Simulation summary

With PBE+D3(BJ), we obtain for W2Mo2SSe7 [P3m1] (-1.5% biaxial strain in the (0001) plane) an a of 3.213 Å, a c-axis lattice parameter of 25.52 Å, a crystal density of 8.330 g/cm^3, a mean nearest-neighbour distance of 2.502 Å, a minimum first-shell distance around W of 2.412 Å and a first-shell W bond distance (max.) of 2.532 Å.